In2Bi in No. 194 was studied in r2SCAN+rVV10, where its ε_2^inter(3 eV) equals 11 and its ε_2^inter(5 eV) equals 2.2. Within DFT (r2SCAN), AcAuGa6 in No. 123 is found to have an ε_2^inter(3 eV) of 22 and an ε_2^inter(5 eV) of 5.1.